Calculated properties

1. La₅Mg₄Al in P4/m, No. 83: DFT (r2SCAN) ρ 4.44 g/cm^3, energy relative to competing phases 11 meV/atom, cohesive energy per atom 3.19 eV per atom, DOS at the Fermi level 0.99 per eV per atom
2. Li₂(IO₃)₂(O₂) in P1, No. 1: DFT (PBEsol) ρ 3.71 g/cm^3